Calculations on the reaction Co(C5H5)* + H2 → CoH(C5H5)* + H* (with that H on an atom that held the fragment) on methylated amorphous SiO2 (a model of SiOCH), with 2.8 Si-CH3 and 1.4 OH per nm², carrying the product of O-H* + CoCp2 → O-Co(C5H5)* + CpH (1.45 nm² cell) with ωB97M-V//r2SCAN+rVV10 (remark: not checked against measurements; a spin crossing wasn't calculated; one patch of a glass that a learned potential made; the precursor's own reaction is doubtful; the slab may have a lower form) yield an activation barrier from the adsorbed state of 0.80 eV and a ΔE_TS (vs. separated reactants) of 1.01 eV.

Calculations on the reaction [CH3O3S]* + MoCl5 → Cl* + [CH3O3S]MoCl4* at a full inhibitor layer of methanesulfonic acid (bound by MeSO3H → CH3SO3* + ½ H2; 5.6 per nm²), less one molecule per cell, on clean (100)-oriented TiN surface (1.78 nm² cell) with optB88-vdW//r2SCAN+rVV10 (remark: not checked against measurements; from a constrained structure, not a true saddle; the adsorbed precursor is ionized, so this holds only at about one per cell) yield an activation barrier from the adsorbed state of 4.06 eV.

With r2SCAN+rVV10, we obtain for the reaction Ru(dmbd)(CO)3 → Ru(dmbd)(CO)2* + CO (Ru(dmbd)(CO)3 = tricarbonyl(2,3-dimethylbutadiene)ruthenium) on Si(110), with one H on each top Si atom (1.25 nm² cell) (remark: this method missed its lab check on barriers) an activation barrier from the adsorbed state of 1.64 eV and a ΔE_TS (vs. separated reactants) of 1.18 eV.

Calculations on the reaction O-H* + Ru(EtCp)2 → O-Ru(EtCp)* + EtCpH (Ru(EtCp)2 = bis(ethylcyclopentadienyl)ruthenium) at a full inhibitor layer of (dimethylamino)trimethylsilane (bound by SiMe3(NMe2) + H* → SiC3H9* + C2H7N; 3.1 per nm²) on monoclinic HfO2(-111) hydroxylated to 2.3 OH/nm² at terminal sites and 2.3 OH/nm² at bridging sites (1.31 nm² cell) with HSE06-D3(BJ)//r2SCAN+rVV10 (remark: not checked against measurements; crowded by its periodic images; from a constrained structure, not a true saddle) yield an activation barrier from the adsorbed state of 6.51 eV.

With ωB97M-V//r2SCAN+rVV10, we obtain for the reaction Si-H* + RuCp2 → Si-Ru(C5H5)* + CpH (RuCp2 = bis(cyclopentadienyl)ruthenium) on β-Si3N4(0001) with 6.0 Si-H and 6.0 NH per nm² (1.50 nm² cell) (remark: r2SCAN+rVV10 missed its lab check on barriers; a lower path may exist) an activation barrier from the adsorbed state of 3.10 eV and a ΔE_TS (vs. separated reactants) of 2.35 eV.

Calculations on the reaction Ru(chd)(CO)2* + H2 → RuH(chd)(CO)2* + H* (with that H on an atom that held the fragment) on amorphous MoO3 with 4.1 OH per nm² (a model of molybdenum's native oxide), carrying the product of Ru(chd)(CO)3 → Ru(chd)(CO)2* + CO (1.46 nm² cell) with rev-vdW-DF2//r2SCAN+rVV10 (remark: not checked against measurements; a spin crossing wasn't calculated; one patch of a glass that a learned potential made; the precursor's own reaction is doubtful) yield an activation barrier from the adsorbed state of 0.93 eV and a ΔE_TS (vs. separated reactants) of 0.89 eV.

Calculations on the reaction O-H* + Ru(PhEt)(Et-chd) → O-Ru(Et-chd)(PhEt·H)* (Ru(PhEt)(Et-chd) = (1-ethyl-1,4-cyclohexadiene)(ethylbenzene)ruthenium) on OH-terminated 4H-SiC(0001) (one OH per surface Si atom) (0.98 nm² cell) with optB88-vdW//r2SCAN+rVV10 (remark: r2SCAN+rVV10 missed its lab check on barriers; a lower path may exist; crowded by its periodic images; on the hexagonally stacked one of this polytype's two terraces) yield an activation barrier from the adsorbed state of 2.18 eV and a ΔE_TS (vs. separated reactants) of 1.03 eV.

With RPBE//r2SCAN+rVV10, we obtain for the reaction SiMe2Cl2 → SiC2H6Cl* + Cl* (SiMe2Cl2 = dichlorodimethylsilane) on bare Cu(111) slab (0.88 nm² cell) (remark: r2SCAN+rVV10 missed its lab check on barriers) an activation barrier from the adsorbed state of 1.32 eV and a ΔE_TS (vs. separated reactants) of 1.73 eV.

Calculations on the reaction Hf(MeCp)2Me(OMe) → Hf(MeCp)2(OMe)* + Me* (Hf(MeCp)2Me(OMe) = methoxo(methyl)bis(methylcyclopentadienyl)hafnium) on H-terminated Ru(0001) with one H atom in every fcc hollow (1.01 nm² cell) with r2SCAN+rVV10 (remark: this method missed its lab check on barriers; crowded by its periodic images; from a constrained structure, not a true saddle) yield an activation barrier from the adsorbed state of 0.88 eV.

Calculations on the reaction Ru(acac)2(CO)2 → Ru(acac)2(CO)* + CO (Ru(acac)2(CO)2 = bis(acetylacetonato)dicarbonylruthenium) on hydroxylated (-111) surface of monoclinic ZrO2, with 4.5 bridging OH groups per nm² (1.33 nm² cell) with r2SCAN+rVV10 (remark: this method missed its lab check on barriers; crowded by its periodic images; includes a rearrangement of the surface; the adsorbed molecule has a nearly broken bond) yield an activation barrier from the adsorbed state of 2.81 eV.

Calculations on the reaction Ge-H* + MoCl5 → Ge-Cl* + MoHCl4 on Ge(100)-(2×1), with one H on each dimer atom (1.28 nm² cell) with r2SCAN+rVV10 (remark: this method missed its lab check on barriers; a lower path may exist; an electron probably moves on adsorption) yield an activation barrier from the adsorbed state of 0.67 eV.

Calculations on the reaction C6H12BO3* + H* → C6H13BO3 at a full inhibitor layer of pinacolborane (bound by HBpin + H* → BC6H12O2* + H2; 2.7 per nm²) on amorphous Al2O3 with 7.2 OH per nm² (1.11 nm² cell) with r2SCAN+rVV10 (remark: this method missed its lab check on layers' densities and losses; one patch of a glass that a learned potential made; the slab has a lower form) yield an activation energy (E_act) of 0.71 eV, a reaction energy excluding product desorption of 0.58 eV, a ΔE_r (gaseous product desorbed) of 1.52 eV and a desorption energy of the gaseous by-product of 0.94 eV.